* Ga4AlBN6 in R3, no. 146: r2SCAN+rVV10 harmonic mean of the directional hole effective masses 0.687 m₀
* Mg2Y3 in P4/mmm, no. 123, external pressure of 6 GPa: r2SCAN meta-GGA density of states within about 0.2 eV of the Fermi energy 1.172 states/eV per atom